Simulation summary

At the PET-OMat-S (machine-learned potential) level, InGa3As4 (Pmm2, orthorhombic) shows a formation energy of -0.30 eV/atom.